Simulation summary

1. surface reaction Al(CH3)3(ads) + TaF5(ads) → Al(CH3)3F(ads) + TaF4(ads) on Al-terminated Al3Ta(110): harmonic transition-state theory on rev-vdW-DF2 (remark: this method missed its lab check on barriers; further bonds break past the saddle) log10 of the forward reaction rate per site in s⁻¹ at unit coverages and 200 °C -4.5, log10 of the forward reaction rate per site in s⁻¹ at unit coverages and 300 °C -1.2, log10 of the forward reaction rate per site in s⁻¹ at unit coverages and 400 °C 1.1, log10 of the backward rate constant in site⁻¹ s⁻¹ at 300 °C and unit coverages -4.6
2. surface reaction SiClOCH(CH2N(CH3)2)(CH3)(ads) → dmap(ads) + SiCl(ads) on δ-Ni2Si(100) (Ni termination, b < a < c), dmap: 1-dimethylamino-2-propoxide: harmonic transition-state theory on rev-vdW-DF2 (remark: this method missed its lab check on barriers; the barrier may be far too high, as the path may not begin at the reactant's lowest pose) log₁₀ of the forward rate constant k_f (s⁻¹) at 200 °C 0.9, log₁₀ of the forward rate constant k_f (s⁻¹) at 300 °C 2.9, log₁₀ of the forward rate constant k_f (s⁻¹) at 400 °C 4.3, log10 of the backward rate constant in site⁻¹ s⁻¹ at 300 °C and unit coverages 6.6